| Formula | Case | Theory | Remark | Quadrupole coupling C_Q of ¹⁷O [MHz] |
|---|---|---|---|---|
| amorphous InGaZnO4 (cooled at 3 K/ps) | O atom (bonded to 2 In and 2 Zn; 2.64 Å from the defect) at an O vacancy holding one H (charge -1; as H on metal; the missing O was bonded to 3 In; nearest metals In at 1.6 Å, In at 2.1 Å, In at 2.2 Å, Ga at 2.9 Å and Ga at 3.5 Å) | LAK on r²SCAN geometries | such values missed their lab check; a learned potential made the glass; metals trap two of the electrons, and in HSE06 such forms are almost never as stable as charge +1 | 1.52 |